First-principles data

| Crystal | Space group | Method | Remark | Result |
|---|---|---|---|---|
| PbGeI4 | C2/m, no. 12 | HSE06 | - | theoretical min. direct gap 2.73 eV; theoretical electronic band gap E_g with SOC included 2.24 eV; theoretical minimum direct band gap with spin-orbit coupling 2.24 eV |
| rhodium silver boride (Rh2AgB) | R-3m, no. 166 | r2SCAN | - | 400–700 nm absorption cross section per volume of a sphere in water in the small-particle limit 20 μm²/μm³; 700–1350 nm absorption cross section per volume of a sphere in water in the small-particle limit 5.1 μm²/μm³ |
| TmNiBi | F-43m | r2SCAN shifted to the HSE06 gap | 4f levels left out | refractive index n (λ → ∞) 4.26; electronic contribution to the dielectric constant 18.2; RI at 589 nm 4.93; direct absorption edge (α = 1 μm⁻¹) 0.98 eV; theoretical E_onset − E_g 0.72 eV; direct absorption edge (α = 10 μm⁻¹) 1.35 eV |
| titanium tantalum nitride (TiTaN) | Pnma, no. 62 | r2SCAN | - | 400–700 nm absorption cross section per volume of a sphere in water in the small-particle limit 15 μm²/μm³; 700–1350 nm absorption cross section per volume of a sphere in water in the small-particle limit 4.9 μm²/μm³ |
| barium silver nitride (Ba5Ag2N2) | C2/m, no. 12 | r2SCAN+rVV10 | - | N_5d(E_F) of Ba in states/(eV·Ba atom) 0.21; N_4d(E_F) of Ag in states/(eV·Ag atom) 0.009; N_2p(E_F) of N in states/(eV·N atom) 0.11 |
| palladium gold telluride (Pd7AuTe2) | I4/mmm, no. 139 | r2SCAN | - | DOS at E_F with SOC 0.63 per eV per atom |
| palladium silver antimonide (Pd5Ag2Sb) | I4/mmm, no. 139 | r2SCAN | - | ΔE_f -0.25 eV atom⁻¹ |
| GdBi4O8 | Cm | HSE06 | - | theoretical band gap E_g 0.59 eV |
| YCuSc4S8 | R3m | HSE06 | - | theoretical band gap E_g 2.12 eV |
| Sc4Bi2AsP | P2/m, no. 10 | HSE06 | - | theoretical electronic band gap E_g with SOC included 0.00 eV |
| silver copper plutonium chloride (AgCu2PuCl8) | P-1, no. 2 | r2SCAN+rVV10 | - | ΔE_f -1.29 eV atom⁻¹ |
| BaLaNiSe3 | Cmcm | HSE06 | - | theoretical min. direct gap 1.61 eV |
| Pb2BiF11 | Ibam | r2SCAN | - | electric field gradient V_zz at Pb -11.1 ×10²¹ V/m²; quadrupole asymmetry parameter for lead 0.68; electric field gradient V_zz at Bi 7.38 ×10²¹ V/m²; quadrupole asymmetry parameter for bismuth 0.41; magnitude of the Bi quadrupole coupling constant 75.3 MHz; highest ν_NQR(Bi) 12.4 MHz |
| KTl2F3 | Immm | r2SCAN+SOC | - | valence-band spin splitting 0.00 meV; coefficient α of the SOC-induced valence-band spin splitting 0.00 eV Å; conduction-band spin splitting Δ_c 0.00 meV; spin-splitting parameter α of the conduction band 0.00 eV Å |
| SrCa2Si6 | C2/m | r2SCAN | - | average Bader volume of Sr 19.2 Å3; average Bader volume of Ca 14.7 Å3; average Bader volume of Si 25.1 Å3 |
| Ca-Y-Au compound Ca2YAu | P4mm, no. 99 | r2SCAN | - | ω_p 3.25 eV; root-mean-square Fermi velocity 4.42 ×10⁵ m/s; ρλ 22.7 ×10⁻¹⁶ Ω m²; lowest free-carrier plasma energy 3.02 eV; ħω_p (max) 3.66 eV; ρ_0λ along the best axis 18.2 ×10⁻¹⁶ Ω m² |
| C8H20Br4N2Pb | P2_1/c, no. 14 | r2SCAN+rVV10 | - | nearest-neighbour N–H distance 1.03 Å; nearest-neighbour H–C distance 1.09 Å; nearest-neighbour H–Br distance 2.30 Å; nearest-neighbour Pb–Br distance 3.00 Å |
| Ag-Zn compound Ag6Zn | R-3m, no. 166 | r2SCAN | - | mean atomic volume 16.9 Å³/atom |
| cesium holmium hafnium sulfide (Cs2Ho2HfS6) | C2/m, no. 12 | HSE06 | 4f levels left out | theoretical min. direct gap 3.26 eV; theoretical electronic band gap E_g with SOC included 2.84 eV; theoretical minimum direct band gap with spin-orbit coupling 3.24 eV |
| Y-Mg-Ir-Pt compound Y3Mg3Ir2Pt | P-62m, no. 189 | r2SCAN | - | average Bader charge of Y 1.64 e; average Bader charge of Mg 1.46 e; average Bader charge of Ir -2.97 e; average Bader charge of Pt -3.38 e |
| niobium molybdenum carbide (NbMoC) | Fdd2, no. 43 | r2SCAN | - | nearest-neighbour Mo–C distance 2.13 Å; nearest-neighbour Nb–C distance 2.14 Å |
| CaAu(SeO3)2 | C2/c, no. 15 | r2SCAN | - | magnetization M 0.00 Bohr magnetons per atom |
| Cr-Ru-Al compound CrRu4Al3 | P4/mmm, no. 123 | r2SCAN | - | average on-site plus induced spin moment μ_s per Cr 1.39 μ_B |
| Pd-Pt-Al compound Pd5PtAl2 | Pbam, no. 55 | r2SCAN | - | average Bader charge of Pd -0.52 e; average Bader charge of Pt -1.09 e; average Bader charge of Al 1.85 e |